Compound, Symmetry, Method, Density [g/cm³], Energy above competing phases [meV/atom], Cohesive energy [eV/atom], States at Fermi level [per eV per atom]
NaLa2Rh3PdGe3, No. 115, r²SCAN, 8.10, 126, 4.84, 0.59